| formula | system | theory | remark | binding energy (positive if bound) relative to interstitial H 0.2 Å into the amorphous HfO2 (Fermi level at the VBM of monolayer MoS2) [eV] | binding energy (positive if bound) relative to interstitial H 0.2 Å into the amorphous HfO2 (Fermi level at mid-gap of monolayer MoS2) [eV] |
|---|---|---|---|---|---|
| sulfur vacancy with an added hydrogen atom near the interface of amorphous HfO₂ deposited on monolayer MoS₂ | 1.5 Å inside the MoS₂ monolayer, measured from interface 1 | r2SCAN+rVV10 | one site in one model; the passivant doesn't stay bonded at the defect; its depth differs with its charge; not checked against measurements | 0.03 | 0.03 |